DFT results

We ran r²SCAN with HSE06 band edges on Zr on the Hf site (Zr<sub>Hf</sub>) in ordered Hf<sub>0.25</sub>Zr<sub>0.75</sub>O<sub>2</sub> (I-42m) and found that its (0/+2) level relative to the valence band maximum is 1.16 eV and its (0/+2) level's depth below the conduction band minimum is 4.67 eV.
When Te on the Bi site (Te<sub>Bi</sub>) in tetradymite (Bi<sub>2</sub>Te<sub>2</sub>S) is calculated with HSE06 (remark: further charges may be stable), the (0/+1) level relative to the valence band maximum is 0.78 eV and the (0/+1) level's depth below the conduction band minimum is 0.00 eV.
We ran HSE06 on interstitial Br in GaPoBr (P21/c) and found that its (-1/+1) level relative to the valence band maximum is 1.08 eV and its (-1/+1) level's depth below the conduction band minimum is 1.11 eV.
When a F substitutional on O (F<sub>O</sub>) in β-CaB<sub>4</sub>O<sub>7</sub> (at (0, 0.78, 0.6), Wyckoff 2a) is calculated with HSE06 (remark: further charges may be stable), the (-1/+1) level relative to the valence band maximum is 5.72 eV and the (-1/+1) level's depth below the conduction band minimum is 2.87 eV.
We ran r²SCAN with HSE06 band edges on Mg on Li's site in Li4UO5 (I4/m) and found that its (0/+1) level relative to the valence band maximum is 2.86 eV and its (0/+1) level's depth below the conduction band minimum is 1.17 eV.
When the vacancy–H complex (V<sub>Si</sub>–H<sub>i</sub>) in zircon-type HfSiO<sub>4</sub> is calculated with HSE06 (remark: the host may rearrange around v_Si–H_i(+1); the host may rearrange around v_Si–H_i(0)), the (0/+1) level relative to the valence band maximum is 2.13 eV and the (0/+1) level's depth below the conduction band minimum is 5.11 eV.
We ran r²SCAN with HSE06 band edges on Er on La's site in La2MgNiO6 (R-3) (remark: further charges may be stable; 4f levels left out) and found that its (0/+2) level relative to the valence band maximum is 0.28 eV and its (0/+2) level's depth below the conduction band minimum is 2.40 eV.
We ran DD-RSH-CAM on a La substitutional on Sr (La<sub>Sr</sub>) in GaCuSr<sub>2</sub>O<sub>3</sub>S (P4/nmm) (Wyckoff 2c, x = 0.25, y = 0.25, z = 0.18) and found that its (0/+1) level relative to the valence band maximum is 3.07 eV and its (0/+1) level's depth below the conduction band minimum is 0.02 eV.
We ran HSE06 on a vacancy on the Cu sublattice (V<sub>Cu</sub>) in GaIn<sub>2</sub>Cu<sub>3</sub>Se<sub>6</sub> (C2) (at (0, 0, 0), Wyckoff 2a) and found that its (-1/0) level relative to the valence band maximum is 0.04 eV and its (-1/0) level's depth below the conduction band minimum is 0.91 eV.
When Te on Zn's site in Cd4ZnTe5 (R3m) is calculated with HSE06, the (-2/-1) level relative to the valence band maximum is 1.45 eV and the (-2/-1) level's depth below the conduction band minimum is 0.12 eV.
When a C substitutional on O (C<sub>O</sub>) in β-Ga<sub>2</sub>O<sub>3</sub> (C2/m) (atomic position 4i: 0.5, 0, 0.76) is calculated with DD-RSH-CAM (remark: further charges may be stable), the (+3/+4) level relative to the valence band maximum is 2.87 eV, the (+3/+4) level's depth below the conduction band minimum is 2.86 eV, the (+2/+3) level relative to the valence band maximum is 2.92 eV, the (+2/+3) level's depth below the conduction band minimum is 2.81 eV, the (0/+2) level relative to the valence band maximum is 3.12 eV and the (0/+2) level's depth below the conduction band minimum is 2.61 eV.
We ran HSE06 on F on O's site in MgGeTeO6 (P-31c) and found that its (0/+1) level relative to the valence band maximum is 3.69 eV, its (0/+1) level's depth below the conduction band minimum is 1.04 eV, its (-1/0) level relative to the valence band maximum is 3.77 eV and its (-1/0) level's depth below the conduction band minimum is 0.96 eV.
We ran r²SCAN with HSE06 band edges on a vacancy on the P sublattice (V<sub>P</sub>) in CuAu-ordered GaAs<sub>0.5</sub>P<sub>0.5</sub> (P-4m2) (remark: further charges may be stable) and found that its (-3/-2) level relative to the valence band maximum is 1.71 eV and its (-3/-2) level's depth below the conduction band minimum is 0.18 eV.
When Cd on Se's site in CdSc2Se4 (Fd-3m) is calculated with HSE06, the (+1/+2) level relative to the valence band maximum is 1.30 eV, the (+1/+2) level's depth below the conduction band minimum is 0.06 eV, the (0/+1) level relative to the valence band maximum is 1.34 eV and the (0/+1) level's depth below the conduction band minimum is 0.01 eV.
We ran DD-RSH-CAM on F on Te's site in Ga2Te5 (I4/m) (site 8h at 0.19 0.33 0) (remark: further charges may be stable) and found that its (-1/+1) level relative to the valence band maximum is 1.12 eV and its (-1/+1) level's depth below the conduction band minimum is 0.43 eV.
When N on the Ga site (N<sub>Ga</sub>) in ordered Ga<sub>0.25</sub>Al<sub>0.75</sub>N (Cm) is calculated with HSE06, the (+1/+2) level relative to the valence band maximum is 1.15 eV, the (+1/+2) level's depth below the conduction band minimum is 3.74 eV, the (0/+1) level relative to the valence band maximum is 2.17 eV, the (0/+1) level's depth below the conduction band minimum is 2.72 eV, the (-1/0) level relative to the valence band maximum is 2.67 eV and the (-1/0) level's depth below the conduction band minimum is 2.22 eV.
When the Ti self-interstitial (Ti<sub>i</sub>) in ordered Hf<sub>0.25</sub>Ti<sub>0.75</sub>O<sub>2</sub> (P-1) is calculated with HSE06, the (+3/+4) level relative to the valence band maximum is 2.47 eV, the (+3/+4) level's depth below the conduction band minimum is 1.59 eV, the (+2/+3) level relative to the valence band maximum is 3.18 eV and the (+2/+3) level's depth below the conduction band minimum is 0.88 eV.
When a vanadium substitutional on Zr in GdFeO3-type ZrBaS<sub>3</sub> is calculated with r²SCAN+rVV10 with HSE06 band edges, the (0/+1) level relative to the valence band maximum is 0.86 eV, the (0/+1) level's depth below the conduction band minimum is 0.95 eV, the (-1/0) level relative to the valence band maximum is 0.99 eV, the (-1/0) level's depth below the conduction band minimum is 0.82 eV, the (-2/-1) level relative to the valence band maximum is 1.50 eV and the (-2/-1) level's depth below the conduction band minimum is 0.31 eV.
When a Mg substitutional on Al (Mg<sub>Al</sub>) in ordered AlSb<sub>0.5</sub>As<sub>0.5</sub> (I-42d) is calculated with DD-RSH-CAM, the (-1/0) level relative to the valence band maximum is 0.04 eV and the (-1/0) level's depth below the conduction band minimum is 1.87 eV.
When a vacancy on the S sublattice (V<sub>S</sub>) in NbAgRb<sub>2</sub>S<sub>4</sub> (Fddd) is calculated with HSE06 (remark: further charges may be stable), the (0/+1) level relative to the valence band maximum is 1.17 eV and the (0/+1) level's depth below the conduction band minimum is 1.97 eV.
When Ge on the Se site (Ge<sub>Se</sub>) in cristobalite-like GeSe<sub>2</sub> (I-42d) is calculated with HSE06 (remark: further charges may be stable), the (0/+2) level relative to the valence band maximum is 0.60 eV, the (0/+2) level's depth below the conduction band minimum is 1.86 eV, the (-2/0) level relative to the valence band maximum is 1.71 eV and the (-2/0) level's depth below the conduction band minimum is 0.75 eV.
We ran HSE06 on Zn at a substitutional site (Zn<sub>Si</sub>) in diamond cubic Si and found that its (-1/0) level relative to the valence band maximum is 0.32 eV, its (-1/0) level's depth below the conduction band minimum is 0.83 eV, its (-2/-1) level relative to the valence band maximum is 0.63 eV and its (-2/-1) level's depth below the conduction band minimum is 0.52 eV. In the lab, Si (Fd-3m) shows a defect level above the valence band of 0.31 eV (for Zn, 300 K, acceptor), a defect level below the conduction band of 0.55 eV (for Zn, acceptor, upper of two levels), a defect level above the valence band of 0.31 eV (for Zn, double acceptor, lower level) and a defect level below the conduction band of 0.55 eV (for Zn, acceptor, second (upper) level, -/2-).
We ran r²SCAN with HSE06 band edges on a Ge substitutional on Sb (Ge<sub>Sb</sub>) in GaNi<sub>2</sub>Ti<sub>2</sub>Sb (I-42d) and found that its (-1/0) level relative to the valence band maximum is 0.04 eV and its (-1/0) level's depth below the conduction band minimum is 0.67 eV.
We ran HSE06 on a S substitutional on N (S<sub>N</sub>) in TaMg<sub>2</sub>N<sub>3</sub> (C2/m) (on the 8j site with fractional coordinates 0.25, 0.17, 0.27) and found that its (0/+1) level relative to the valence band maximum is 2.13 eV and its (0/+1) level's depth below the conduction band minimum is 0.00 eV.